rev-vdW-DF2 run on hydroxylated (101) face of α-cristobalite SiO2 with 4.9 OH nm⁻² present as single silanols, band of the O-H stretch of weakly hydrogen-bonded OH bonded to Si (the lower in wavenumber of 2 such; 4 modes per cell), lateral cell size 1.6 nm² (remark: not checked against measurements) finished: infrared intensity I⊥ (per cell, field perpendicular to the surface plane) = 68 km/mol
r2SCAN+rVV10 run on Si(100)-(2×1)-H phase with all dimers doubly occupied as H–Si–Si–H, band of the bend of SiH bonded to three Si (6 modes per cell) at the reacting site before the step Si-H* + Hf(NEtMe)4 → Si-Hf(NEtMe)3* + HNEtMe, lateral cell size 1.2 nm² (remark: not checked against measurements) finished: infrared intensity I⊥ (per cell, field perpendicular to the surface plane) = 0.7 km/mol